r2SCAN predicts that a Se-for-N substitution (Se_{N}) in alpha-silicon nitride (6c site, 3-fold coordinated by silicon, average site–Si distance 1.73 Å) has a QTAIM charge of the Se atom with the defect in the +1 charge state of -1.45 e, a QTAIM charge of the Se atom with the defect in the -1 charge state of -1.41 e, a QTAIM charge of the Se atom with the defect in the -2 charge state of -1.21 e and a QTAIM charge of the Se atom with the defect in the -3 charge state of -1.14 e.